{"formula": "PF₂O adsorbed on the Co (0001) facet", "xc": "r²SCAN+rVV10//rev-vdW-DF2", "remark": "the same calculation in rev-vdW-DF2 missed its lab check", "formation energy (against H2O(g), PH3(g), HF(g) and H2(g)) [eV]": -3.13}
{"formula": "methyl-terminated amorphous SiO₂ with residual OH (2.8 Si-CH₃ and 1.4 OH per nm²), a model of SiOCH", "case": "reaction O-H* + Mo(NtBu)2(NMe2)2 → O-Mo(NtBu)(NHtBu)(NMe2)2* (Mo(NtBu)2(NMe2)2 = bis(tert-butylimido)bis(dimethylamido)molybdenum), surface cell area 1.45 nm², p = 10 Pa", "xc": "transition-state theory on optB88-vdW//r²SCAN+rVV10", "remark": "r2SCAN+rVV10 missed its lab check on sticking probabilities; one patch of a glass that a learned potential made; the product can fall back, so it assumes a further step that takes 1 s; the slab may have a lower form; with estimated vibrations", "log10 of the net rate per site in s⁻¹, ignoring competing reactions (150 °C)": 1.2, "log10 of the net rate per site in s⁻¹, ignoring competing reactions (250 °C)": -2.3, "log10 of the net rate per site in s⁻¹, ignoring competing reactions (350 °C)": -4.8, "log10 of the net rate per site in s⁻¹, ignoring competing reactions (450 °C)": -6.5}
{"formula": "crystalline Mo₂O₂Cl₈", "case": "molecular solid, P-1, 1 f.u. per primitive cell", "xc": "r²SCAN-D4//rev-vdW-DF2", "remark": "the same calculation in rev-vdW-DF2 missed its lab check on differences between like compounds; melting and decomposition are ignored", "log10 of the vapor pressure in Pa (-25 °C)": 1.7, "log10 of the vapor pressure in Pa (25 °C)": 3.9, "log10 of the vapor pressure in Pa (75 °C)": 5.4, "sublimation temperature at a vapor pressure of 1 Torr [K]": 257}
{"formula": "O-site N dopant in a-Ga₂O₃", "case": "at an O site with original Ga–O bond lengths of 1.86, 1.89 and 1.96 Å", "xc": "HISS", "remark": "a learned potential made the glass; not checked against measurements, and a related check on crystals missed; a single hole may be bound too weakly; one site in one model", "effective correlation energy U [eV]": 0.39}
{"formula": "reaction Ru(CH3NC(CH3)NCH2)(Me-amd)(CO)2* → Ru(Me-amd)(CO)2* + CH3NC(CH3)NCH2* on Ru(10-15)", "case": "Me-amd: N,N'-dimethylacetamidinate", "xc": "RPBE//rev-vdW-DF2", "remark": "further bonds break past the saddle", "activation barrier from the adsorbed reactant [eV]": 0.17}
{"formula": "a-HfO₂ slab with 6.7 surface OH per nm²", "case": "bis(cyclopentadienyl)dimethylhafnium adsorbed on a full inhibitor layer of aniline (bound by aniline + OH* → C6H6N* + H2O; 4.2 per nm²), 1.19 nm² supercell", "xc": "r²SCAN+rVV10", "remark": "not checked against measurements; one patch of a glass that a learned potential made", "molecular adsorption energy (negative if bound) [eV]": -0.67}
{"formula": "Li–Ru pair (neutral atoms, isolated)", "case": "lowest state found, V(r)/(Z_1Z_2e²/4πε_0r)", "xc": "scalar-relativistic r²SCAN", "remark": "not checked against measurements", "screening function (0.1 Å apart)": 0.472, "screening function (0.125 Å apart)": 0.407, "screening function (0.15 Å apart)": 0.353, "screening function (0.2 Å apart)": 0.276, "screening function (0.25 Å apart)": 0.224, "screening function (0.3 Å apart)": 0.183}
{"formula": "CaRu₂Ge₂", "sg": "No. 139", "case": "cell and coordinates from the r²SCAN meta-GGA", "xc": "PBEsol", "mean Fermi velocity [×10⁵ m/s]": 3.91}
{"formula": "EI fragmentation AlO(OH) + e⁻ → [OH]⁺ + AlO + 2e⁻ (gas phase)", "xc": "ωB97M-V//ωB97X-D3(BJ)", "remark": "not checked against measurements", "thermochemical threshold energy at 0 K [eV]": 17.75}
{"formula": "non-crystalline Si₃N₄ with 4.3 surface NH₂ and 4.3 surface NH per square nanometer", "case": "tricarbonyl(1,3-cyclohexadiene)ruthenium adsorbed on a full inhibitor layer of acetic acid (bound by AcOH + NH2* → C2H3O2* + NH3; 4.3 per nm²), less one molecule per cell,, 1.16 nm² supercell", "xc": "r²SCAN+rVV10", "remark": "not checked against measurements; one patch of a glass that a learned potential made; the slab has a lower form", "molecular adsorption energy (negative if bound) [eV]": -0.80}
{"formula": "short-circuited Ru(0001)/HfO₂(111)/Ru(0001) capacitor with a polar Pca2_1 film", "case": "hcp ruthenium constrained to the film's in-plane cell, film 6 cationic layers thick, one domain, sharp interfaces, polarization defined against the cubic fluorite parent", "xc": "LDA on r²SCAN+rVV10 geometries", "remark": "not checked against measurements", "out-of-plane electric field in the film (negative if it opposes the polarization) [MV/cm]": 1.2}
{"formula": "AlN(0001), with OH on three in four of the top Al atoms and H2O on the rest", "case": "surface O atom (bonded to 2 H and Al; donating an H bond to Cl, donating an H bond to O; 0.1 Å below the adsorbate-free surface's top heavy atom) beside reacted HfCl4 (split into Cl3Hf (on O) and Cl (with no bond to the surface)), coverage 1.00 per nm²", "xc": "r²SCAN on r²SCAN+rVV10 geometries", "remark": "the slab has an unscreened polarization field; the surface is metastable, as it has a lower form; other products may be lower", "Bader charge of O (ground state) [e]": -1.47, "Bader charge of O (with the core hole, counting its charge) [e]": -0.88}